Computed values

Calculations on O-site As (2-fold site) in PdHgRh2O6 in Cmmm (1 in 18) with TM yield a density of states within about 0.4 eV of the Fermi level of 0.645 states/eV per atom.
With DFT-r2SCAN, we obtain for Cu-site Pd in Ni3Cu in P4/mmm (1 in 8) a density of states within about 0.4 eV of the Fermi level of 1.024 states/eV per atom, a spin polarisation near the Fermi level of -69.70 %, a net spin moment of the cell of 16.04 μB and a largest spin moment on one atom of 0.810 μB.
With DFT-PBEsol, we obtain for a neutral Se vacancy in spinel HgCr2Se4 (28-atom cell) a density of states within about 0.4 eV of the Fermi level of 0.215 states/eV per atom, a spin polarisation near the Fermi level of 83.78 %, a net spin moment of the cell of 23.96 μB and a largest spin moment on one atom of 2.980 μB.
With DFT-r2SCAN, we obtain for a neutral Mn vacancy in Nb5Mn in P4/mmm (24-atom cell) a density of states within about 0.4 eV of the Fermi level of 1.047 states/eV per atom.
With DFT-HSE06, we obtain for a (110)-oriented slab of MnFe2PdNi2 (about 7 Å thick, with Co for the outermost Mn) a computed band gap of 0.00 eV.
With DFT-HSE06, we obtain for Pt-site Pd in HfPtGe in P31m (1 in 9) a density of states within about 0.4 eV of the Fermi level of 0.275 states/eV per atom.
With DFT-PBEsol, we obtain for Fe8InGaAl6 in Fmmm a net moment of 0.35 μB/atom.
Calculations on the (110) surface of Ba2IrAuGe in P4/nmm (8.7 Å film) with DFT-PBEsol yield a computed band gap of 0.00 eV.
Calculations on MgMn2O8 in P-3m1 with LDA+U yield a computed band gap of 1.68 eV.
Calculations on a (10-11)-oriented slab of Mo2O3 (about 10 Å thick) with DFT-HSE06 yield a density of states within about 0.2 eV of the Fermi level of 0.232 states/eV per atom.
With DFT-r2SCAN, we obtain for PdCuZnAl(110) in F-43m (4.2 Å film) (remark: doubtful: the k-mesh, or the interpolation on it, may be too coarse) a work function of 4.66 eV.
Calculations on Pt4Pd5Ge4(101) in I4/m (11.1 Å film) with r2SCAN+SOC (remark: doubtful: it includes the strain energy of another functional's geometry) yield a surface energy of 1.27 J/m2.